{"formula": "rock salt-type AlN:Zn,W (25% Zn, 8.33% W, relative to all cations)", "case": "no applied stress, one SQS realization with cell contents Al₃₂Zn₁₂W₄N₄₈", "xc": "LDA", "remark": "the same calculation in HSE06 missed its lab check", "computed energy gap (counting any defect levels) [eV]": 0.8}
{"formula": "wurtzite GaN with Zn on 8.33% of the cation sites and Hf on 8.33% of the cation sites", "case": "(0001) film at 0% biaxial strain, one quasi-random Ga40Zn4Hf4N48 cell", "xc": "r2SCAN", "remark": "the same calculation in HSE06 missed its lab check", "computed energy gap (counting any defect levels) [eV]": 2.0}
{"formula": "GaN with 4.17% cation-site B doping in the layered-hexagonal (h-BN-type) phase, layers held planar", "case": "pinned to the wurtzite polymorph's (0001) surface mesh, biaxial in-plane strain of -1%, cation disorder from a single Ga₄₆B₂N₄₈ SQS", "xc": "HSE06 on r2SCAN+rVV10 geometries", "remark": "this method missed its lab check", "computed energy gap (counting any defect levels) [eV]": 3.6}
{"formula": "wurtzite Al0.67Sc0.33N with Ca on 6.25% of the cation sites and compensating vacancies on 2.08% of the N sites", "case": "stress-free, one quasi-random Al29Sc16Ca3N47 cell", "xc": "LDA", "remark": "the same calculation in HSE06 missed its lab check", "computed energy gap (counting any defect levels) [eV]": 2.3}
{"formula": "monoclinic P21/c Hf₀.₅Zr₀.₅O₂", "case": "epitaxially strained to the (011) plane of the polar phase at -1% biaxial strain, in its own lowest-energy orientation, single Hf₁₆Zr₁₆O₆₄ SQS", "xc": "HSE06 on r2SCAN+rVV10 geometries", "remark": "not checked against measurements", "computed energy gap [eV]": 5.6}
{"formula": "Y,Sc-codoped t-HfO₂ (P42/nmc) with 3.12% Y and 3.12% Sc on the cation sublattice and 1.56% of O sites vacant for charge compensation", "case": "no applied stress, one SQS realization with cell contents Hf₃₀YScO₆₃", "xc": "r2SCAN+rVV10", "remark": "not checked against measurements; the tetragonal cell is distorted, and is tetragonal only on average", "computed energy gap (counting any defect levels) [eV]": 4.7}
{"formula": "orthorhombic antipolar ZrO₂ (space group No. 61, Pbca) containing strontium on 3.12% of its cation sites and charge-balancing oxygen vacancies on 1.56% of its O sites", "case": "epitaxially strained to the (001) plane of the polar phase at -3% biaxial strain, in its own lowest-energy orientation, single Zr₃₁SrO₆₃ SQS", "xc": "HSE06 on r2SCAN+rVV10 geometries", "remark": "not checked against measurements", "computed energy gap (counting any defect levels) [eV]": 5.4}
{"formula": "CuInP₂S₆-type monolayer CuInP₂S₆", "case": "ε_xx = ε_yy = -2%, relaxed from a polar configuration, dipole along +z", "xc": "r2SCAN", "remark": "not checked against measurements", "computed energy gap [eV]": 2.2}
{"formula": "tetragonal (P42/nmc) ZrO2 with Al on 3.12% of the cation sites, Gd on 3.12% of the cation sites and compensating vacancies on 1.56% of the O sites", "case": "stress-free, one quasi-random Zr30AlGdO63 cell", "xc": "HSE06", "remark": "not checked against measurements; 4f levels left out", "computed energy gap (counting any defect levels) [eV]": 5.6}
{"formula": "Ga-doped monoclinic ZrO₂ (P21/c) with Ga on 6.25% of cation sites and charge-compensating vacancies on 1.56% of O sites", "case": "epitaxially strained to the (111) plane of the polar phase at +3% biaxial strain, in its own lowest-energy orientation, single Zr₃₀Ga₂O₆₃ SQS", "xc": "r2SCAN", "remark": "not checked against measurements", "computed energy gap (counting any defect levels) [eV]": 4.2}
{"formula": "layered hexagonal (held flat) AlN with B on 4.17% of the cation sites", "case": "clamped to the wurtzite phase's (0001) plane at 0% biaxial strain, one quasi-random Al46B2N48 cell", "xc": "HSE06 on r2SCAN+rVV10 geometries", "remark": "this method missed its lab check", "computed energy gap (counting any defect levels) [eV]": 4.8}
{"formula": "Pca2₁ HfO₂", "case": "(101)-oriented film, +3% biaxial strain", "xc": "r2SCAN", "remark": "not checked against measurements", "computed energy gap [eV]": 4.9}